Calculated properties

compound	case	theory	remark	ΔHr at 298 K [eV]
the reaction Ru(PhEt)(chd)(g) + 8 NH3(g) → Ru(s) + C6H6(g) + 8 HCN(g) + 14 H2(g)	PhEt: ethylbenzene, chd: 1,3-cyclohexadiene	CCSD(T) with measured sublimation enthalpies	-	13.64
reaction Mo((CH3)3CN)2(N(CH3)2)2(g) + 12 HCOOH(g) → Mo(s) + 24 CO(g) + 27 H2(g) + 2 N2(g)	-	ωB97M(2) with measured sublimation enthalpies	the same calculation in ωB97M-V missed its lab check	21.36